Simulation summary

a-InGaZnO<sub>4</sub> obtained at a quenching rate of 270 K ps⁻¹, O atom (bonded to 1 In and 2 Ga; 3.19 Å from the defect) at an O vacancy (charge 0; the missing O was bonded to 2 In and 1 Ga; nearest metals Ga at 1.6 Å, In at 1.7 Å, In at 2.5 Å, In at 3.5 Å and In at 3.5 Å) by LAK on r2SCAN geometries (remark: such values missed their lab check; a learned potential made the glass) => ¹⁷O QCC (C_Q) 5.74 MHz